DFT results

## Al2Ta3 (P4/mbm, #127)
GGA-PBEsol results
volume: 16.6 Å³/atom

## ZrSSe (P21/m), +1.5% biaxial strain in the (100) plane, other dimensions held
GW (G0W0 from PBE) results
remark: doubtful: the step to a band edge, which was taken from another method's bands, may not hold here
theoretical band gap: 1.44 eV
experiment: ZrSSe (P-3m1): band gap 1.46 eV (single crystal, n-type, approximate)

## HgSe (mercury selenide) (P4_2/mnm, #136)
HSE06 hybrid DFT results
formation energy: -0.27 eV/atom
experiment: HgSe (α, F-43m): formation enthalpy -58 kJ/mol, or -0.301 eV/atom (298 K, average of high-temperature measurements, third law vapour pressure)

## NaLiMgTe2 (P3m1)
GGA-PBEsol results
elastic Debye temperature: 205.1 K